First-principles data

RPBE ΔSCF on r2SCAN+rVV10 geometries run on Mo(110), with half a layer of O in threefold hollows (2×1), C atom (bonded to 3 H and C) of intact adsorbed EtSH, coverage 0.89 per nm² (remark: not checked against measurements; at best metastable, as a reacted form is lower; the hole is probably overscreened in this small cell) finished: core-level C 1s binding-energy shift (relative to C bonded to 3 H and C in gaseous EtSH, after adding the adsorbate-free surface's work function) = -0.50 eV
ωB97X-D3(BJ) run on gas-phase reaction Ru(C2H5)Cp(CO)2 + SiF(OSiH3)3 → RuCpF(CO)2 + Si(OSiH3)3(CH2CH3), second reactant: a molecular model of a fluoride; surface modeled: silica finished: activation entropy ΔS‡ at 298 K and 1 bar for the singlet pathway from isolated reactants = -218.2 J/(mol K), zero-point energy of the singlet transition state relative to the separated reactants = 0.4 kJ mol⁻¹
transition-state theory with Eckart tunneling on r2SCAN-D4//ωB97X-D3(BJ) run on gas-phase protolysis Ru(EtCp)2 + CH3OH → Ru(CH3O)(EtCp) + EtCpH, EtCpH: 1-ethylcyclopentadiene (remark: the same calculation in ωB97M-V missed its lab check on rates) finished: log10 of the bimolecular rate constant in cm³/(molecule·s) at 100 °C (high-pressure limit) = -39.9, log10 of the bimolecular rate constant in cm³/(molecule·s) at 200 °C (high-pressure limit) = -33.1, log10 of the bimolecular rate constant in cm³/(molecule·s) at 300 °C (high-pressure limit) = -29.2, log10 of the bimolecular rate constant in cm³/(molecule·s) at 400 °C (high-pressure limit) = -26.9
r2SCAN run on InAs (F-43m), in tension along [100], other stresses relaxed finished: volume change at 1% tensile strain = 0.3 %, volume change at 2.5% tensile strain = 0.7 %, volume change at 5% tensile strain = 1.6 %, volume change at 7.5% tensile strain = 2.4 %, volume change at 10% tensile strain = 3.4 %, volume change at 12.5% tensile strain = 4.4 %
B2GP-PLYP-D3(BJ)//ωB97X-D3(BJ) run on the gas-phase ion-pair formation e⁻ + GeF2(OH)2 → GeF2(OH)⁺ + OH⁻ + e⁻ (remark: not checked against measurements) finished: 0 K thermochemical limit for the reaction = 11.90 eV
B3LYP-D4/C-PCM run on Ti-O bond breaking by H₃PO₄(aq) in TiO₂ modeled as a Ti(OH)₃-OTi(OH)₃ cluster, 3 additional explicit H₂O, etchant at 1 mol L⁻¹, path starting with binding of the new group at the metal center (remark: this method missed its lab check; rough, as its top isn't a saddle; B3LYP-D4 and ωB97M-V disagree, so the saddle may be misplaced; the metal has fewer neighbors than in many solids, so may react far more easily than its film; the metal may hold too few waters; ωB97M-V's barriers on metals are below measured ones; forms with a further bridge, which can be much lower, were left out) finished: Gibbs free energy rise ΔG (25 °C, between the two barrier-defining points of ωB97M-V) = 16.8 kJ mol⁻¹
a collision-limit estimate on PBE0-D3(BJ) run on gas-phase reaction Si(OMe)3(hfac) → Si(OMe)3 + hfac, hfac: hexafluoroacetylacetonato (remark: not checked against measurements) finished: log10 of an upper bound on the high-pressure rate constant in s⁻¹ at 200 °C = -27.7, log10 of an upper bound on the high-pressure rate constant in s⁻¹ at 300 °C = -19.1, log10 of an upper bound on the high-pressure rate constant in s⁻¹ at 400 °C = -13.1
PBEsol on r2SCAN geometries run on Cu atom dissolved interstitially in amorphous Ta₂O₅, average of the lowest-energy sites of the cells (remark: not checked against measurements; a learned potential made the glass) finished: charge-state transition level (2+/+) referenced to the VBM = 1.38 eV
PBEsol run on the Σ13 (31-40)[0001] symmetric tilt grain boundary in hcp Hf (remark: the same calculation in r2SCAN missed its lab check; may depend on the cell's size; the boundary is a wide layer) finished: specific grain boundary energy = 0.722 J m-2
RPBE//rev-vdW-DF2 run on cyclo[C(CH(CH₃)₂)CH(O)CHC(CH₃)CHCH]* + O* → cyclo[C(CH(CH₃)₂)CH(O)CHC(CH₂)CHCH]* + OH* on Ru(0001) (remark: not checked against measurements) finished: reaction energy at infinite separation of the adsorbed species = 0.13 eV
HSE06 run on alpha-quartz SiO₂ (P3₂21), Ga diffusing interstitially, path: the lowest for long-range travel along one line, charge +3 (remark: a loosely converged saddle; not checked against measurements) finished: migration energy = 0.26 eV
r2SCAN run on Ag (Fm-3m), in shear on (111) along [11-2], other stresses relaxed (remark: so low a stress is rough, and there may be a later peak) finished: τ_true at shear strain γ = 1.4% = 0.24 GPa, τ_true at shear strain γ = 3.5% = 0.55 GPa, τ_true at shear strain γ = 7% = 0.97 GPa, τ_true at shear strain γ = 10.5% = 1.19 GPa, τ_true at shear strain γ = 12.2% = 1.24 GPa, τ_true at shear strain γ = 14% = 1.25 GPa